Calculated properties

When the Cr-Ni-Au compound Cr2NiAu (space group P4/mmm) is calculated with HSE03, the density of states within about 0.4 eV of the Fermi level is 0.557 states/eV per atom, the spin polarisation near the Fermi level is -15.70 % and the largest spin moment on one atom is 3.507 μB.
When the vanadium tin sulfide V2Sn3S10 (space group C2/m) is calculated with r²SCAN+D3(BJ), the density of states within about 0.4 eV of the Fermi level is 0.451 states/eV per atom.
When the iridium gallium oxide IrGa2O6 (space group Pnnm) (uniaxial strain ε = -2% along [100]) is calculated with DFT (PBEsol), the density of states within about 0.4 eV of the Fermi level is 0.488 states/eV per atom, the energy relative to the unstrained cell is 1.320 meV/atom and the uniaxial stress, positive in tension is -1.671 GPa.
We ran HSE06 hybrid DFT on the Zn-Au-Ag compound ZnAuAg3 (space group Cm) (Cm ordering, 100% unlike pairs) and found that its density of states within about 0.4 eV of the Fermi level is 0.227 states/eV per atom.
We ran DFT (PBEsol) on AlBNSb (space group P3m1) and found that its density of states within about 0.4 eV of the Fermi level is 0.157 states/eV per atom.
When the Ta-W-Co compound Ta2WCo9 (space group R3m) (biaxially strained by +1% in the (10-10) plane) is calculated with r2SCAN meta-GGA, the density of states within about 0.4 eV of the Fermi level is 0.843 states/eV per atom, the energy relative to the unstrained cell is 3.690 meV/atom and the mean in-plane stress, positive in tension is 5.207 GPa.
When B2 MnNi (space group Pm-3m) is calculated with r²SCAN+rVV10 (remark: doubtful: the cell's symmetry or starting geometry may have kept it from a lower structure), the density of states within about 0.4 eV of the Fermi level is 0.548 states/eV per atom, the largest spin moment on one atom is 3.840 μB and the orbital moment of the most magnetic element is 0.008 μB.
When the W-Re-Mo-Sn compound W4ReMo3Sn4 (space group Amm2) (biaxially strained by -1.5% in the (100) plane) is calculated with r²SCAN+SOC, the density of states within about 0.4 eV of the Fermi level is 0.391 states/eV per atom.